Computed values

NiSi/Si(110) Schottky contact, with In segregation | r2SCAN with HSE06 band edges (remark: this method failed its lab check) | Schottky barrier to the conduction band 0.49 eV | Schottky barrier to the valence band 0.63 eV
NiSi2/ZnTe(001) Schottky contact | r2SCAN with HSE06 band edges (remark: this method failed a lab check: a barrier's change between two contacts on one III–V crystal; this method failed a lab check: a barrier's change between two nitrides or other such compounds on Si or Ge) | Schottky barrier to the conduction band 1.73 eV | Schottky barrier to the valence band 0.23 eV
CuAu(101) on top of Y2SiO5(001) | r2SCAN+rVV10 with HSE06 band edges | Schottky barrier to the conduction band 3.71 eV
chalcopyrite CuAlTe2(110)/cubic CsCl(110) | r2SCAN+rVV10 with HSE06 band edges | valence band lineup (CuAlTe2 measured from CsCl) 4.40 eV | conduction band lineup (CuAlTe2 measured from CsCl) -0.08 eV